Computed values

1. ordered TiSe₀.₅S₀.₅ (space group No. 74): PET-OMat-S (machine-learned potential) volume 18.2 Å³/atom
2. α-germanium nitride, -1.2% [11-20] uniaxial strain: r2SCAN mean transverse strain 0.326 %